HSE06 on r2SCAN geometries run on InGaZnO4 quenched into the amorphous state at 3 K ps⁻¹, O atom (bonded to 1 In, 2 Ga and 1 Zn; 2.61 Å from the defect) at an O vacancy holding two H (charge +2; as one H on metal and a hydroxyl; the missing O was bonded to 3 In and 1 Zn; nearest metals In at 2.1 Å, In at 2.1 Å, In at 2.6 Å, Zn at 2.7 Å and Ga at 3.2 Å) (remark: such values missed their lab check; a learned potential made the glass) finished: quadrupole coupling C_Q of ¹⁷O = 1.95 MHz